Calculated properties

* trigonal ZrHfS3Te (space group P3m1): r2SCAN+rVV10 formation energy -1.65 eV per atom